DFT results

Q: What does DFT-PBEsol give for the band of the Si-O stretch of OH bonded to Hf and Si (mixed with the C-C stretch of CH3 bonded to C; one mode per cell) at the reacting site after the step O-H* + Hf(OiPr)4 → O-Hf(OiPr)3* + iPrOH on hydroxylated α-cristobalite SiO₂(101) (single silanols, 4.9 OH/nm²) (A_cell = 1.6 nm²) (remark: not checked against measurements; another conformer than in r2SCAN+rVV10; the product may have lower forms; rough, from few k-points)?
A: The in-plane IR intensity per cell (x + y) is 130 km/mol.